Simulation summary

Crystal	Space group	Theory	Formation energy [eV/atom]
Co3SeSn2Te	R3m, no. 160	PBEsol	-0.1